BLYP gives Mo1 Pd2 [R-3m, rhombohedral] an electronic DOS in a window of about ±0.2 eV centered on the Fermi energy of 1.025 states/eV per atom and a mean Fermi velocity ⟨vF⟩ of 4.196 10⁵ m/s.
HSE06 predicts that the (110) surface of Fe4Rh5Zn [P4/mmm] (4.2 Å film) has an electronic DOS in a window of about ±0.2 eV centered on the Fermi energy of 0.330 states/eV per atom, a spin polarization near the Fermi level of -23.27 % and a maximum local spin moment of 3.680 Bohr magnetons.
HSE06 predicts that a (110)-oriented Al2 Ni1 Rh1 surface [Fm-3m, cubic] (film thickness 12.4 Å) has an electronic DOS in a window of about ±0.2 eV centered on the Fermi energy of 0.366 states/eV per atom.
LDA predicts that Ca3Ag2Zn [P4/mmm] has an electronic DOS in a window of about ±0.2 eV centered on the Fermi energy of 0.771 states/eV per atom.
HISS gives Ag8 Sc1 [I4/mmm, tetragonal] an electronic DOS in a window of about ±0.2 eV centered on the Fermi energy of 0.330 states/eV per atom.
WC predicts that a (110)-oriented Ga2 Pd1 Ru1 surface [P4/mmm, tetragonal] (film thickness 10.8 Å) (remark: doubtful) has an electronic DOS in a window of about ±0.2 eV centered on the Fermi energy of 0.458 states/eV per atom.
HISS predicts that a (10-11)-oriented Ge6 Ni6 Y1 surface [P6/mmm, hexagonal] (film thickness 7.7 Å) has an electronic DOS in a window of about ±0.2 eV centered on the Fermi energy of 0.348 states/eV per atom.
HSE06 predicts that a (110)-oriented C1 Hf3 N4 Zr2 surface [I4mm, tetragonal] (film thickness 6.8 Å) (remark: doubtful) has an electronic DOS in a window of about ±0.2 eV centered on the Fermi energy of 0.196 states/eV per atom.
PBEsol gives a (11-20)-oriented C4 Mo2 Ta1 W1 surface [P3m1, trigonal] (film thickness 7.3 Å) an electronic DOS in a window of about ±0.2 eV centered on the Fermi energy of 0.563 states/eV per atom.
HSE06 gives a (110)-oriented Ag2 Al2 Sr1 surface [P4/nmm, tetragonal] (film thickness 8.8 Å) an electronic DOS in a window of about ±0.2 eV centered on the Fermi energy of 0.412 states/eV per atom.
mBEEF predicts that a (110) film of TaNbSi (about 9 Å thick ({112} on the underlying tetragonal axes), with W for the outermost Ta) has an electronic DOS in a window of about ±0.2 eV centered on the Fermi energy of 0.707 states/eV per atom.
rMS-RPBEl gives a (10-10)-oriented Hf6 Pt1 Te2 surface [P-62m, hexagonal] (film thickness 6.6 Å) an electronic DOS in a window of about ±0.2 eV centered on the Fermi energy of 1.113 states/eV per atom.
SCAN+rVV10 gives a (110)-oriented As1 Sb2 Sn3 surface [I4/mmm, tetragonal] (film thickness 12.0 Å) an electronic DOS in a window of about ±0.2 eV centered on the Fermi energy of 0.387 states/eV per atom.
EV93 gives Ag1 Cu2 Pt1 [P4/mmm, tetragonal] an electronic DOS in a window of about ±0.2 eV centered on the Fermi energy of 0.346 states/eV per atom and a mean Fermi velocity ⟨vF⟩ of 7.959 10⁵ m/s.
LDA gives a (110)-oriented Fe2 Ir3 Zn1 surface [P4/mmm, tetragonal] (film thickness 3.8 Å) an electronic DOS in a window of about ±0.2 eV centered on the Fermi energy of 1.542 states/eV per atom, a spin polarization near the Fermi level of 3.33 % and a maximum local spin moment of 2.277 Bohr magnetons.
HSE06 predicts that the (110) surface of Pd2NiAu [P4/mmm] (7.9 Å film) (remark: doubtful: the cells may be in different spin or electronic states, so their differences needn't come from the stated change) has an electronic DOS in a window of about ±0.2 eV centered on the Fermi energy of 0.268 states/eV per atom and a spin polarization near the Fermi level of -33.14 %.